Computed values

| formula | space group | case | theory | remark | result | measured |
|---|---|---|---|---|---|---|
| CsCl-type MgRh | Pm-3m, cubic | - | PBE+SOC | doubtful | density of states within about 0.2 eV of the Fermi level 0.642 states/eV per atom | - |
| Cs2NaBiBr6 | Fm-3m | - | GGA-PBEsol | - | theoretical band gap 2.96 eV | - |
| tetragonal CuSnO2 | P4mm, tetragonal | - | rev-vdW-DF2 | - | volume 15.5 Å³/atom | - |
| Al2PSb | P3m1 | -1.5% uniaxial strain along [11-20], other dimensions held | r2SCAN meta-GGA | - | mean distance to the nearest neighbour 2.445 Å; shortest distance from Sb to its first shell of neighbours 2.579 Å; longest distance from Sb to its first shell of neighbours 2.657 Å | - |
| rhombohedral Li7TaO6 | R3, rhombohedral | - | HSE06 hybrid DFT | - | theoretical band gap 6.06 eV | - |
| monoclinic ordered Ga0.5Al0.5N | Cm, monoclinic | Cm order with 44% unlike pairs | PET-OMAD-S+D3(BJ) (machine-learned potential) | - | formation energy -1.11 eV/atom | - |
| monoclinic LaScO3 (lanthanum scandate) | C2/m, monoclinic | - | GGA-PBE | - | lattice constant a 13.25 Å; lattice constant b 3.801 Å; lattice constant c 6.317 Å; density 5.356 g/cm³; mean distance to the nearest neighbour 2.168 Å; β of the conventional cell 115.4 ° | LaScO3 (perovskite, Pnma): density = 5.786 g/cm³ (from unit-cell volume) |
| orthorhombic W2AgPt | Pmm2, orthorhombic | - | PET-OMat-S (machine-learned potential) | - | volume 16.0 Å³/atom | - |
| tetragonal ordered Sr0.5Ba0.5RuO3 | P4/mmm, tetragonal | -1% biaxial strain in the (001) plane | MACE-MPA-0 (machine-learned potential) | - | energy relative to the unstrained cell 1.784 meV/atom; mean in-plane stress, positive in tension -2.235 GPa | - |
| cubic BaB6 (barium hexaboride) | Pm-3m, cubic | - | GGA-PBEsol | - | lowest optical phonon at the zone centre (negative if imaginary) 187.6 cm⁻¹ | - |
| monoclinic ordered In0.2Ga0.4Al0.4As | Cm, monoclinic | - | r2SCAN meta-GGA | - | hole mass (harmonic mean over directions) 0.184 m_e | - |
| rhombohedral PbSiF6 (lead hexafluorosilicate) | R-3, rhombohedral | +1% biaxial strain in the (10-10) plane, other dimensions held | GGA-PBEsol | - | theoretical smallest direct gap 5.691 eV | - |
| tetragonal NiHgSn4 | P4/mmm, tetragonal | at 6 GPa | MACE-MPA-0 (machine-learned potential) | - | volume 23.2 Å³/atom | - |
| tetragonal ordered Mg0.5Zn0.5O | P-4m2, tetragonal | - | GW (G₀W₀@PBE) | - | theoretical band gap 3.92 eV | Mg0.5Zn0.5O (alloy): band gap = 4.5 eV (film, metastable solid solution) |
| monoclinic ordered Sn0.5Si0.5O2 | P21/c, monoclinic | +1.2% biaxial strain in the (001) plane | rigid-ion Morse (force field) | - | volume 10.2 Å³/atom | - |
| orthorhombic SnTiO2Se | Pmm2, orthorhombic | - | DFT-LDA | - | formation energy -1.79 eV/atom | - |